formula & symmetry & system & method & result \\
\hline
rock-salt rubidium hydride & Fm-3m & K substituting for Rb & HSE06 & (2+/0) charge transition level above the VBM 1.25 eV; (2+/0) charge transition level below the CBM 2.65 eV \\
ordered Sc$_{0.25}$Al$_{0.75}$N & Cm, monoclinic & Mg$_\text{Sc}$ defect & DD-RSH-CAM & (+/0) charge transition level above the VBM 0.43 eV; (+/0) charge transition level below the CBM 5.21 eV; (0/-) charge transition level above the VBM 1.50 eV; (0/-) charge transition level below the CBM 4.14 eV \\
Cu$_2$CdSiSeS$_3$ & Cm, monoclinic & V$_\text{S}$ defect, 2a site at x = 0.89, y = 0, z = 0.74, growth conditions giving the lowest defect formation energy & r2SCAN with HSE06 band edges & defect formation energy at the valence band maximum (q = +2) 0.91 eV; defect formation energy at the valence band maximum (q = +1) 2.00 eV; defect formation energy at the valence band maximum (q = 0) 1.70 eV; defect formation energy at the valence band maximum (q = -1) 3.73 eV; defect formation energy at the valence band maximum (q = -2) 5.93 eV \\
MoOF2 & Immm & - & r2SCAN+U+rVV10 & exfoliation energy (E$_{exf}$) 21.4 meV Å⁻²; E$_{exf}$ 66 meV/atom; N(E$_F$) of the monolayer 0.10 per eV per atom; work function of the layer 5.70 eV \\